Computed values

Boltzmann equation in the hybrid HSE06 predicts that alpha-NbBiO4 has a coherence fraction κ_C/κ_L at 300 K (HSE06, BTE) of 17.78 %, an anisotropy factor κ_lat(max)/κ_lat(min) at T = 300 K from the BTE with the HSE06 hybrid functional of 1.31, a smallest eigenvalue of the HSE06 κ_l tensor at 300 K of 2.50 W/m·K, a mean ratio of phonon linewidth to phonon frequency at 300 K from the Boltzmann equation with HSE06 force constants of 3.01 % and an average κ_L at 300 K (HSE06, BTE) of 2.92 W/m·K.
Boltzmann equation in the hybrid HSE06 gives Tl2PbVO4 (space group Pnma) a coherence fraction κ_C/κ_L at 300 K (HSE06, BTE) of 24.76 % and a mean ratio of phonon linewidth to phonon frequency at 300 K from the Boltzmann equation with HSE06 force constants of 4.76 %.